Calculated properties

Q: What does rev-vdW-DF2 on r²SCAN+rVV10 geometries give for one V atom on a free-standing pristine HfS₂ monolayer with the octahedral 1T structure (remark: the same calculation in r2SCAN+rVV10 missed its lab check; the saddle is unconfirmed; an electronic state is unsure; may not be converged)?
A: The energy at the penetration transition state, referenced to the free atom is -1.31 eV.

Q: What does rev-vdW-DF2 on r²SCAN+rVV10 geometries give for one Mo adatom on free-standing graphene with an alternating N,O rim-substituted divacancy (4 substituted sites) (remark: the same calculation in r2SCAN+rVV10 missed its lab check)?
A: The energy at the penetration transition state, referenced to the free atom is -2.78 eV and the transition-state energy for passing through the sheet, relative to an adatom on the pristine sheet is -2.42 eV.